Mo(CO)6 adsorbed on a full inhibitor layer of 1,3-dimethylimidazol-2-ylidene (bound by IMe → C5H7N2* + ½ H2; 2.6 per nm²) on bare Mo(110) surface (in-plane cell area 1.54 nm²) was studied in r2SCAN+rVV10 (remark: the adsorbed precursor has a lower state, perhaps behind a barrier), where its shortest distance from the molecule's O to an inhibitor's H equals 2.51 Å, its height of the precursor's Mo above the undisturbed layer's top heavy atom equals 2.1 Å and its net Bader charge of the adsorbed molecule equals -0.19 e.
Dicarbonyl(cyclopentadienyl)cobalt adsorbed on a full inhibitor layer of (dimethylamino)trimethylsilane (bound by SiMe3(NMe2) → SiC5H14N* + ½ H2; 1.9 per nm²) on bare Ru(0001) surface (in-plane cell area 1.57 nm²) was studied in r2SCAN+rVV10 (remark: it binds more strongly between the inhibitors), where its shortest distance from the molecule's O to an inhibitor's H equals 2.56 Å, its height of the precursor's Co above the undisturbed layer's top heavy atom equals 2.3 Å and its net Bader charge of the adsorbed molecule equals -0.02 e.